Computed values

* an isolated pair of neutral Ge and Ba atoms, lowest electronic state found: scalar-relativistic r²SCAN energy of the next electron configuration found above the lowest (2.2 Å apart) 0.35 eV, energy of the next electron configuration found above the lowest (2.4 Å apart) 0.25 eV, energy of the next electron configuration found above the lowest (2.6 Å apart) 0.24 eV
* [Co(C7H6N2)(H2O)5]²⁺ complex in water, octahedral, quartet, ligand bound by 1 ring N, protonated at ring N; ligand, in any protonation state: benzimidazole: B3LYP-D4/C-PCM with no outer waters highest harmonic wavenumber 3831 cm-1
* glassy InGaZnO4, In atom (bonded to 5 O and 1 H; to 6 O without the defect; 2.34 Å from the defect) at an O vacancy holding one H (charge +1; as H on metal; the missing O was bonded to 3 In and 1 Zn; nearest metals Zn at 1.8 Å, In at 2.2 Å, In at 2.3 Å, In at 2.5 Å and Zn at 3.0 Å): r²SCAN (remark: not checked against measurements; a learned potential made the glass; without the cell's charged background, about 0.2 eV higher per unit of positive charge; with the core hole its sign may differ) initial-state In 1s binding-energy shift (relative to its element's mean in the defect-free film) 0.45 eV, initial-state In 1s binding-energy shift (relative to the same atom without the defect) 0.49 eV
* m-hafnium oxide, lithium atom occupying a hafnium lattice site, charge -2, spin 1/2, about C1 symmetry, nucleus: Hf with 7 O at 2.04 to 2.22 Å, 2.21 Å from the atom with the most spin: r²SCAN on HSE06 geometries (remark: this charge is never the stable one) net spin on the atom (in its Voronoi cell) -0.012 electrons
* the reaction hfac* → CHC(CF3)O* + CF3CO* on Ru(0001), hfac: hexafluoroacetylacetonate: rev-vdW-DF2 (remark: this method missed its lab check) activation barrier from the adsorbed reactant 0.72 eV
* rutile TiO2 with 1 Zr for Ti in 8 formula units, (110) film at -2% biaxial strain, space group Imm2: PBEsol (remark: not checked against measurements; for one orientation of the dopants) lowest zone-center optical phonon (24-atom cell, no LO-TO splitting) 54 cm-1, highest zone-center optical phonon (24-atom cell, no LO-TO splitting) 833 cm-1
* gas-phase reaction HfCpCl3 + Si(NH2)4 → Hf(NHSi(NH2)3)Cl3 + CpH, second reactant: a molecular model of an amino group; surface modeled: silicon nitride: transition-state theory with Eckart tunneling on ωB97M-V//ωB97X-D3(BJ) (remark: not checked against measurements; the pair has a much lower bound form, so the molecule may stay on the site instead; another of the model's groups binds in the highest saddle, which may lie too low) log10 of the reaction probability per collision (100 °C, high-pressure limit) -14.1, log10 of the reaction probability per collision (200 °C, high-pressure limit) -12.7, log10 of the reaction probability per collision (300 °C, high-pressure limit) -11.7, log10 of the reaction probability per collision (400 °C, high-pressure limit) -11.0
* 1L-GeS in the SnS-type phase, paraelectric structure with the lattice parameters of the polar phase, at a biaxial strain of -1%: r²SCAN (remark: not checked against measurements) energy relative to the polar form 961.59 meV per 4-atom cell
* (101) face of alpha-cristobalite SiO2 with 2.4 O-bound trimethylsilyl groups and 2.4 OH groups per square nanometre, surface O atom (bonded to H and Si, and to Al of the adsorbate; 3.3 Å below the adsorbate-free surface's top heavy atom) beside intact adsorbed AlCl3, adsorbed at an areal density of 0.61/nm²: r²SCAN on r²SCAN+rVV10 geometries (remark: one of several forms of this termination) Bader charge of O (ground state) -1.54 e, Bader charge of O (with the core hole, counting its charge) -1.07 e
* reaction Rh(CH2CHCHCH2)Cp(g) + 19/2 O2(g) → Rh(s) + 9 CO2(g) + 9/2 H2(g) + H2O(g): CCSD(T) with measured sublimation enthalpies reaction enthalpy at 298 K -41.99 eV
* Zr5Ge3 (P6_3/mcm), r²SCAN geometry: r²SCAN product ρλ of resistivity and mean free path (constant mean free path, along a) 32.4 ×10⁻¹⁶ Ω m², product ρλ of resistivity and mean free path (constant mean free path, along c) 17.7 ×10⁻¹⁶ Ω m², product ρλ of resistivity and mean free path (constant mean free path, from the conductivity's mean over directions) 25.4 ×10⁻¹⁶ Ω m²
* CH3Cl(a) → CH3(a) + Cl(a) on the Mo(110) facet: harmonic transition-state theory on RPBE//rev-vdW-DF2 log10 of the forward rate constant in s⁻¹ (200 °C) 11.0, log10 of the forward rate constant in s⁻¹ (300 °C) 11.4, log10 of the forward rate constant in s⁻¹ (400 °C) 11.7, log10 of the backward rate constant in s⁻¹ (300 °C, per site at unit coverages) -7.7, log10 of the reaction probability per collision from the gas (300 °C) -4.3
* baddeleyite (zirconia), defect pair of interstitial oxygen and a silicon atom occupying a zirconium lattice site, charge 0, atom: Si with 5 O at 1.66 to 1.80 Å, part of the defect: r²SCAN Bader charge of Si (ground state) 3.18 e
* amorphous oxide with a metal composition of In:Ga:Zn = 2:2:1, In atom (bonded to 5 O; 3.98 Å from the defect) at interstitial H (charge -1; as H on metal; nearest metals Ga at 1.6 Å, In at 2.7 Å, Zn at 2.8 Å, In at 3.1 Å and Ga at 3.5 Å): r²SCAN (remark: such values missed their lab check, which had only other elements; a learned potential made the glass; usually not the lowest form at this charge; includes a lasting rearrangement of the glass; the sign means little, as η is near 1) quadrupole coupling C_Q of ¹¹⁵In -152 MHz, field-gradient asymmetry η 0.96
* aqueous half-reaction [AsO3(OH)]²⁻ + 2 H⁺ + 2 e⁻ ⇌ [AsO2(OH)]²⁻ + H2O: PBE0-D3(BJ)/SMD//B3LYP-D4 with 12 explicit outer waters (remark: the method's mean absolute error on like measurements is 0.19 V) standard reduction potential vs SHE 0.12 V
* an isolated pair of neutral B and N atoms, lowest electronic state found, head-on collision, by centre-of-mass energy: scalar-relativistic Hartree-Fock (remark: not checked against measurements) distance of closest approach (at 1 eV) 1.031 Å, distance of closest approach (at 3 eV) 0.982 Å, distance of closest approach (at 10 eV) 0.876 Å, distance of closest approach (at 30 eV) 0.734 Å, distance of closest approach (at 100 eV) 0.526 Å, distance of closest approach (at 300 eV) 0.3324 Å
* SF6/TiN(111) (Ti-terminated, clean), coverage 1.08 per nm², reacted: split into SF (on Ti) and 5 × F (on Ti), 5 S-F bonds opened: vdW-DF2 (remark: the same calculation in r2SCAN+rVV10 missed its lab check; other products may be lower) reactive adsorption energy from the gas (negative if exothermic) -21.73 eV
* bare W(110) against SiOCH (modelled by methylated amorphous SiO2 with 2.8 Si-CH3 and 1.4 OH per nm²), initial uptake of bis(ethylcyclopentadienyl)ruthenium after the inhibitor aniline (100 Pa; a full layer wherever it stays), precursor supplied at 10 Pa: transition-state theory on r²SCAN+rVV10 (no better than guessing on published processes) (remark: this method missed its lab check on sticking probabilities; first steps on ideal surfaces, not a film's selectivity; one patch of a glass that a learned potential made; the slab may have a lower form; this approach missed its lab check on selectivity; uptake on SiOCH is rough; uptake on W(110) may be too high) log10 of the uptake rate on W(110) over that on SiOCH (250 °C) 18.6, log10 of the uptake rate on W(110) over that on SiOCH (350 °C) 15.5
* gaseous TaF5(NMe3)⁻, doublet, anion of: pentafluoro(trimethylamine)tantalum: ωB97X-D3(BJ) largest F-Ta-N angle 175 degrees
* Ge–N bond breaking by OH⁻(aq) in the Ge(OH)3-NH2 cluster model of an oxidized Ge nitride surface, 3 additional explicit water molecules, 1 M etchant, associative mechanism: LC-ωPBE-D3(BJ)/SMD//B3LYP-D4 (remark: this method missed its lab check) Gibbs energy barrier at 25 °C (largest rise from the reactants or any minimum reached first) 33.8 kJ/mol, log10 of the Eyring rate per bond in s⁻¹ (25 °C, 1 mol/L of etchant) 6.9
* gas-phase dissociative ionization e⁻ + MoCp(CO)2(NO) → Mo(CO)2(NO) + Cp⁺ + 2 e⁻: PBE0-D3(BJ)//ωB97X-D3(BJ) (remark: not checked against measurements; the double hybrid and the other functionals disagree) thermochemical threshold energy at 0 K 13.18 eV
* amorphous oxide with a metal composition of In:Ga:Zn = 1:2:1, O atom (bonded to 3 Ga; 3.55 Å from the defect) at an O vacancy holding two H (charge 0; as two H on metals; the missing O was bonded to 1 In, 2 Ga and 1 Zn; nearest metals Zn at 1.9 Å, Ga at 2.0 Å, In at 2.2 Å, Ga at 3.0 Å and Ga at 3.2 Å): r²SCAN (remark: not checked against measurements; a learned potential made the glass; includes a lasting rearrangement of the glass; with the core hole its sign may differ) initial-state O 1s binding-energy shift (relative to its element's mean in the defect-free film) 0.27 eV, initial-state O 1s binding-energy shift (relative to the same atom without the defect) -0.06 eV
* amorphous Ga2O3, O atom (bonded to 3 Ga at 1.88 to 1.94 Å), defect-free, quenched sample 2: LAK on r²SCAN geometries (remark: such values missed their lab check; a learned potential made the glass) quadrupole coupling C_Q of ¹⁷O 5.14 MHz
* gas-phase dissociative electron attachment e⁻ + SnCl2(NEtMe) → SnCl2⁻ + NEtMe: B2GP-PLYP-D3(BJ)//ωB97X-D3(BJ) (remark: not checked against measurements) thermochemical threshold energy at 0 K -0.50 eV